Formula, Symmetry, System, Theory, Remark, Result, experimental value
thallium lithium indium chloride Tl2LiInCl6, P4/mmm, -, r2SCAN, -, hole conductivity effective mass (directional harmonic mean) 1.173 mₑ, -
GeO, -, sheet, r2SCAN, -, hole conductivity effective mass (directional harmonic mean) 2.646 mₑ, -
W4SeTe7, Pm, -, GLLB-SC, -, hole conductivity effective mass (directional harmonic mean) 0.517 mₑ, -
Al4TeSeS2, P3m1, -, r2SCAN+D4, -, hole conductivity effective mass (directional harmonic mean) 0.312 mₑ, -
HfZr3O8, Pmm2, "+2% biaxial strain in the (100) plane, other dimensions held", PBEsol, doubtful, hole conductivity effective mass (directional harmonic mean) 1.242 mₑ, -
SiO2, I4/mmm, pressure: 3 GPa, PBE+D3, doubtful, hole conductivity effective mass (directional harmonic mean) 1.995 mₑ, -
tetragonal WO3, P4/ncc, "+3.6% biaxial strain in the (001) plane, other dimensions held", WC, doubtful, hole conductivity effective mass (directional harmonic mean) 1.546 mₑ, -
AgP2, P21/c, "+2% biaxial strain in the (001) plane, other dimensions held", PBEsol, -, hole conductivity effective mass (directional harmonic mean) 0.284 mₑ; ΔE vs. the undeformed cell 7.721 meV atom⁻¹; mean in-plane stress σ∥ (positive = tensile) 3.218 GPa, -
Ti3Si5C8, P-4, -, rSCAN, -, hole conductivity effective mass (directional harmonic mean) 1.563 mₑ, -
spinel Ni2GeO4, -, -, mBJ, -, hole conductivity effective mass (directional harmonic mean) 1.880 mₑ; largest local magnetic moment (spin contribution) 1.779 Bohr magnetons, "ordered moment 2.2 μB (spinel, for Ni, neutron diffraction)"
Al4N3F3, C2, "biaxially strained by +2% in the (001) plane, cell otherwise fixed", PBEsol, -, hole conductivity effective mass (directional harmonic mean) 2.079 mₑ, -
InGa2AlAs4, Cm, -, PBE, doubtful: the gap is so narrow that the bands may be inverted, hole conductivity effective mass (directional harmonic mean) 0.048 mₑ, -